Computed values

Q: What does DFT-HSE06 give for Fe2Pd8Au (100) (C2/m, no. 12) (13.2 Å thin film)?
A: The calculated band gap is 0.00 eV.